Computed values

The reaction Ga* + F* + Hhfac(g) → Ga(hfac)* + HF(g) at a top Ga atom (originally bonded to 5 F) on GaF$_{3}$ in amorphous form (1.39 nm² supercell) was studied in rev-vdW-DF2//r²SCAN+rVV10 (remark: not checked against measurements; one site of one small amorphous model), where its ΔE of ligand uptake equals -0.55 eV.